First-principles data

β-vanadia (No. 11), Cl_i by the study of a defect in HSE06 (on r²SCAN+rVV10's structures) → defect's donor level by HSE06, below the conduction-band bottom 0.93 eV, defect's deepest level by HSE06, from the nearer band edge 1.40 eV